{"compound": "one Co atom on free-standing monolayer h-BN with a six-atom hole (one ring) whose 6 rim atoms each carry one H", "system": "where it lands", "method": "r2SCAN+rVV10", "shortest cobalt–hydrogen distance [Å]": 1.85}
{"compound": "amorphous In-Ga-O with In:Ga = 1:2", "system": "O atom (bonded to 3 Ga; 2.83 Å from the defect) at an O vacancy holding two H (charge 0; as two H on metals; the missing O was bonded to 3 Ga; nearest metals Ga at 1.9 Å, Ga at 2.3 Å, Ga at 2.7 Å, Ga at 3.0 Å and Ga at 3.3 Å)", "method": "HSE06 on r2SCAN geometries", "remark": "such values missed their lab check; a learned potential made the glass; includes a lasting rearrangement of the glass", "¹⁷O C_Q [MHz]": 5.62}
{"compound": "bilayer of WSiGeN4 (N-Si-N-W-N-Ge-N from the bottom) sliding from AbBcBbA BaAcAaB to AbBcBbA CbBaBbC stacking", "system": "sites lettered from the bottom, anions in capitals", "method": "HSE06-D3(BJ) on r2SCAN+rVV10 geometries", "remark": "not checked against measurements", "change in the electrostatic potential jump, upper minus lower vacuum [mV]": 89.1, "switchable 2D polarization (half the absolute change in out-of-plane dipole moment per unit area) [pC/m]": 0.395}
{"compound": "reaction WO2Cl2(g) + 3/2 HCHO(g) → W(s) + 3/2 CO2(g) + 2 HCl(g) + 1/2 H2O(g)", "method": "CCSD(T) with measured sublimation enthalpies", "enthalpy of reaction at 298 K [eV]": -0.14}
{"compound": "dissociation of adsorbed HCOOH to adsorbed HCO and OH on the Ir(111) surface with CO preadsorbed at a coverage of 7.8 nm⁻²", "system": "1.03 nm² cell", "method": "harmonic transition-state theory on rev-vdW-DF2", "remark": "this method missed its lab check on clean surfaces' barriers; the layer rearranges into a higher form than its reference, and a lower one may exist", "200 °C forward rate constant, log10(k/s⁻¹)": 5.3, "300 °C forward rate constant, log10(k/s⁻¹)": 6.5, "400 °C forward rate constant, log10(k/s⁻¹)": 7.3, "log10 k_b (s⁻¹ per site, unit coverages) at 300 °C": 10.3}
{"compound": "α-cristobalite SiO2(101) surface with 4.9 single silanol groups per nm²", "system": "band of the Si-O stretch of OH bonded to Si (mixed with the motion of the slab's own bonds; bend of OH bonded to Si; the higher in wavenumber of 2 such; 2 modes per cell) at the reacting site after the step O-MoCl4* + N2H4 → O-MoCl3(NHNH2)* + HCl (earlier: MoCl5 binds at O-H and loses Cl as HCl), 1.6 nm² cell", "method": "rev-vdW-DF2", "remark": "not checked against measurements; the product may have lower forms", "out-of-plane IR intensity per cell [km/mol]": 270}
{"compound": "reaction Cu(hfac)(vtms)* → Cu(CF3C(O)CC(CF3)O)(vtms)* + H* on Al-terminated θ-CuAl2(001) precovered with 13.7 H per nm²", "system": "1.83 nm² cell, hfac: hexafluoroacetylacetonate, vtms: vinyltrimethylsilane, SiC5H12", "method": "r2SCAN+rVV10//rev-vdW-DF2", "remark": "the same calculation in rev-vdW-DF2 missed its lab check on clean surfaces' barriers; the surface itself rearranges; the layer rearranges into a higher form than its reference, and a lower one may exist; it may split as it lands; the barrier may be far too high, as the path may not begin at the reactant's lowest pose; may include a further rebuilding of the surface", "activation barrier relative to the adsorbed reactant [eV]": 3.35}
{"compound": "pyridine adsorbed on Pt(111), with a quarter layer of O in fcc hollows (2×2)", "system": "coverage 0.94 per nm², intact", "method": "vdW-DF2", "remark": "not checked against measurements; at best metastable, as a reacted form is lower in r2SCAN+rVV10", "E_slab+ads − E_slab − E_ads,free [eV]": -0.98}
{"compound": "amorphous In-Zn-O with In:Zn = 2:1", "system": "In atom (neighbours O at 2.02, 2.04, 2.29, 2.30 and 2.31 Å; nearest metal Zn at 3.11 Å; 5.12 Å from the defect) at an O vacancy with one H 2.7 Å away (charge 0; as H on metal; the missing O was bonded to 3 In; the metals nearest to the vacant site are In at 1.7 Å, Zn at 2.4 Å, In at 2.5 Å, Zn at 2.5 Å and Zn at 3.2 Å)", "method": "HSE06 on r2SCAN geometries", "remark": "a learned potential made the glass; the structure isn't a minimum in HSE06; it may ionize in a larger cell; this form is never the stable one in HSE06", "integrated s spin density within the atom's PAW sphere [electrons]": 0.001, "p contribution to the atom's net spin in its projector augmented-wave (PAW) sphere [electrons]": 0.000, "local d spin magnetization in the PAW sphere [electrons]": 0.000}
{"compound": "β-Si3N4 (0001) slab with 6.0 surface NH2 and 6.0 surface NH per square nanometer", "system": "etch step (*N)2(*NH)Si(NH2) + HBr(g) → (*N)2(*NH)SiBr + NH3(g) (HBr replacing NH2), 1.50 nm² cell", "method": "r2SCAN+rVV10", "remark": "this method missed its lab check on barriers; a higher saddle may lie on the way; the saddle covers only a later part of the step", "intrinsic activation energy (relative to the adsorbed reactant) [eV]": 1.90}
{"compound": "free-standing (111)-cut slab of CaF₂-type CeO2 (Fm-3m) containing 6 cation planes", "system": "1×2 cell, bare, doped with 2 Gd for Ce and 1 O vacancy per 102 Å² cell, dopants in the second cation layer", "method": "PBEsol on r2SCAN+rVV10 geometries", "remark": "the same calculation in r2SCAN+rVV10 missed its lab check", "E_seg vs. mid-film position (negative = favourable) [eV per Gd]": -0.157}
{"compound": "HfSiO4", "space_group": "I41/amd", "system": "Si on Hf's site next to Ti on Hf's site, in its lowest form at each charge", "method": "HSE06", "remark": "the supercell may bias an open shell's anisotropy; not checked against measurements", "ΔE_form at ε_vol = -1.5% (hydrostatic), q = +1, E_F at VBM [meV]": -371, "ΔE_form at ε_vol = +1.5% (hydrostatic), q = +1, E_F at VBM [meV]": 315, "strain-induced shift in formation energy under -2% in-plane biaxial strain on (001), q = +1, E_F = E_VBM [meV]": -1139, "strain-induced shift in formation energy under +2% in-plane biaxial strain on (001), q = +1, E_F = E_VBM [meV]": 699, "formation energy at -1% strain under [100] uniaxial stress relative to the unstrained crystal, charge state +1, energetically most favourable orientation, Fermi level at the valence band maximum [meV]": -264, "formation energy at +1% strain under [100] uniaxial stress relative to the unstrained crystal, charge state +1, energetically most favourable orientation, Fermi level at the valence band maximum [meV]": 185}
{"compound": "interstitial O in amorphous In-Ga-O with an In/Ga atomic ratio of 1/5", "system": "at a site where it rests at charge 0 as a peroxide ion, with O bonded to Ga at 1.97 Å, Ga at 2.01 Å, and O bonded to Ga at 1.92 Å, Ga at 2.02 Å", "method": "HSE06", "remark": "a learned potential made the glass; not checked against measurements, and a related check on crystals missed; the RPA puts such levels lower in energy; one site in one model; includes a lasting rearrangement of the glass", "(0/-2) level's depth below the conduction band minimum [eV]": 1.46}
{"compound": "gaseous MgCp(CF3)", "system": "name: (cyclopentadienyl)(trifluoromethyl)magnesium", "method": "ωB97X-D3(BJ)", "shortest center-to-ligand Mg-C distance [Å]": 2.135, "largest Mg–C separation between centre and ligand [Å]": 2.293, "angle at Mg between C and the center of the Cp ring [°]": 180}
{"compound": "single zirconium adatom at a close-packed step of Nb(110)", "method": "PBEsol", "remark": "the same calculation in r2SCAN+rVV10 missed its lab check on barriers", "energy barrier for hops parallel to the step, at its lower edge [eV]": 0.296, "hopping barrier for interlayer transport down the step, measured from the upper-edge site [eV]": 1.361, "step-descent barrier by exchange, from the upper step edge [eV]": 0.535}
{"compound": "amorphous Ga-Zn-O with Ga:Zn = 5:1", "system": "O atom (bonded to 2 Ga and 1 Zn; 3.01 Å from the defect) at an O vacancy holding one H (charge +1; as H on metal; the missing O was bonded to 3 Ga; nearest metals Ga at 1.7 Å, Ga at 2.3 Å, Ga at 2.5 Å, Ga at 2.9 Å and Ga at 3.3 Å)", "method": "r²SCAN", "remark": "not checked against measurements; a learned potential made the glass; without the cell's charged background, about 0.2 eV higher per unit of positive charge; with the core hole its sign may differ", "initial-state contribution to the O 1s binding energy shift from the average over O atoms in the defect-free film [eV]": 0.19, "initial-state oxygen 1s core-electron binding energy minus that of the same atom without the defect [eV]": 0.09}